DFT results

r2SCAN predicts that CrZrVTe4 (Cm) has a ρ of 6.30 g/cm3, a cohesive energy Ec of 3.97 eV atom⁻¹ and a total density of states (TDOS) at EF of 0.25 per eV per atom.